DFT results

Task: estimate the r²SCAN result for SrPdSi2 (Cmcm, orthorhombic).
Answer: wavelength at the reflectance minimum 460 nm and reflectance at the dip 34 %

Task: estimate the r²SCAN result for Co3Mn3S8 (R-3m, rhombohedral).
Answer: mean atoms-in-molecules (AIM) charge on Co 0.84 e, mean atoms-in-molecules (AIM) charge on Mn 1.24 e and mean atoms-in-molecules (AIM) charge on S -0.78 e

Q: What does r²SCAN give for Y2ScCu3 (P4/mmm, tetragonal) (remark: metallic, and in good metals electrons carry most of the heat)?
A: The ratio of bulk to shear moduli (K/G) is 2.07, the speed of sound (longitudinal) is 4.75 km/s, the shear wave velocity is 2.58 km/s, the average sound velocity is 2.88 km/s, the Debye temperature TD is 319 K and the κ_min is 0.76 W/(m·K).

Task: estimate the r2SCAN+U+rVV10 result for Ni(UO2)2(AsO4)2·12H2O (P-1).
Answer: saturation magnetisation μ_0M_s 0.043 T

Q: What does r²SCAN give for Mn2Pd4InSb (R-3m)?
A: The cell volume per atom is 16 Å³/atom.

Q: What does r²SCAN give for CoNi2Sn4 (C2/m, monoclinic)?
A: The mean ε2 over 800–2500 nm (interband only, no Drude term) is 27.

Task: estimate the r²SCAN result for Mn2PdPt (I4/mmm, tetragonal).
Answer: slope of ln(magnetic moment) vs. ln(volume) 0.43 and bulk modulus −V(∂P/∂V) 160 GPa

Task: estimate the r²SCAN result for ZrTi2Al2 (P4/mbm).
Answer: mean atoms-in-molecules (AIM) charge on Zr 0.70 e, mean atoms-in-molecules (AIM) charge on Ti 0.82 e and mean atoms-in-molecules (AIM) charge on Al -1.17 e

Q: What does r2SCAN+rVV10 give for Ba2PdPt3Bi4 (P-4m2, tetragonal)?
A: The bandwidth of hyperbolic dispersion is 0.00 eV and the mean ε2 over 800–2500 nm (interband only, no Drude term) is 29.

Q: What does HSE give for Tl2BeBr4 (P2_1/m, monoclinic)?
A: The computed electronic band gap is 4.1 eV.

Task: estimate the r²SCAN result for Zn4GaAl7 (P-3m1, trigonal).
Answer: mean Zn Bader volume 16.6 Å^3, mean Ga Bader volume 18.1 Å^3 and mean Al Bader volume 14.6 Å^3

Q: What does r²SCAN give for CaScZn2 (P4/mmm, tetragonal)?
A: The imaginary part of the dielectric constant due to interband transitions at 0.5 eV is 37, the imaginary part of the dielectric constant due to interband transitions at 0.75 eV is 25, the imaginary part of the dielectric constant due to interband transitions at 1 eV is 16, the imaginary part of the dielectric constant due to interband transitions at 1.25 eV is 7.4, the imaginary part of the dielectric constant due to interband transitions at 1.5 eV is 8.5 and the imaginary part of the dielectric constant due to interband transitions at 2 eV is 11.